Computed values

alpha-SnSe [Pnma] by r2SCAN+rVV10 => directionally averaged hole effective mass (harmonic mean) 0.316 mₑ; vs measured: hole mass = 0.15 m_e (orthorhombic, density-of-states)
tetragonal MnNb2Si2 [P4/mbm], (100) surface plane, 12.6 Å thin film by DFT-r2SCAN (remark: not the ground state) => net spin moment 0.63 μ_B/atom